Simulation summary

With revPBE, we obtain for Ca1 Ni2 Si1 [P6₃/mmc, no. 194] a DOS within ~0.2 eV of E_F of 0.559 states/eV per atom. With PBEsol, we obtain for a sheet of WSSe an ionization energy of 5.37 eV. With PBE, we obtain for PdAg2 [Immm] a lattice parameter along the a axis of 2.904 angstrom, a b-axis lattice constant of 4.033 angstrom, a length of lattice vector c of 8.640 angstrom, a D_calc of 10.57 g/cc, a mean nearest-neighbour (NN) spacing of 2.856 angstrom and a shortest bond length from Ag to its first coordination sphere of 2.852 angstrom. With PBE, we obtain for S2 Se2 Ta1 W1 [P-6m2, no. 187] (remark: doubtful: it includes the strain energy of another functional's geometry) an E_form of -0.76 eV atom⁻¹. With MACE-MPA-0 (machine-learned potential), we obtain for Ga1 In1 S6 Y2 [P-6m2, no. 187] a lowest Γ-point phonon frequency excluding acoustic modes (imaginary reported as negative) of -136.4 cm⁻¹. With optB88-vdW, we obtain for Ba2 O6 Sn1 Zr1 [Fm-3m, no. 225] ([111] axis strained uniaxially by +1.5%) an average electron effective mass of 0.45 m_e. With PBE, we obtain for LuYIn2 [Fm-3m] a D_calc of 7.877 g/cc, a mean nearest-neighbour (NN) spacing of 3.233 angstrom, a lattice parameter along the a axis of 7.466 angstrom and a mean distance between the yttrium site and the 8 closest atoms of 3.233 angstrom. With PBEsol, we obtain for Al6 Cu1 Ru5 [Cmmm, no. 65] ([001] axis strained uniaxially by -3.6%) a first-shell Al bond distance (max.) of 3.134 angstrom and an avg. transverse strain ε_T of 1.089 %. Calculations on Cu2CdO4 [Fd-3m] with SevenNet-0 (machine-learned potential) yield a polycrystalline shear modulus in the Voigt-Reuss-Hill approximation of 15.43 GPa, an isotropic Young's modulus in the Voigt–Reuss–Hill (VRH) scheme of 44.77 GPa, a relative energy vs. the I41/amd polymorph of 70.56 meV per atom and a Poisson's ratio (Hill) of 0.450. With GFN1-xTB (tight binding), we obtain for ordered Si₀.₅Ge₀.₅ [P3m1, no. 156] a volume per atom of 23.1 Å3/atom. Calculations on O6 Pb1 Sn1 Sr1 Ti1 [P4/nmm, no. 129] with MACE-MPA-0 (machine-learned potential) yield a volume per atom of 13.1 Å3/atom. With SevenNet-0 (machine-learned potential), we obtain for Lu1 O3 Y1 [R-3c, no. 167] a lowest Γ-point phonon frequency excluding acoustic modes (imaginary reported as negative) of -197.2 cm⁻¹.